Computed values

Formula  System  Theory  Remark  Intensity-weighted band centre (harmonic) [cm⁻¹]
α-cristobalite SiO2(101) surface with 4.9 single silanol groups per nm²  band of the Si-O stretch of OH bonded to Si (mixed with the motion of the slab's own bonds; bend of OH bonded to Si; the higher in wavenumber of 2 such; 2 modes per cell) at the reacting site before the step O-MoCl4* + BEt3 → O-MoEtCl3* + BEt2Cl (earlier: MoCl5 binds at O-H and loses Cl as HCl), supercell cross-section 1.6 nm²  PBEsol  such values missed their lab check in r2SCAN+rVV10  957